Computed values

compound, space group, functional, remark, computed band gap E_g [eV]
Gd1 O2 S1 Tb1, P3m1, HSE, 4f levels left out, 4.08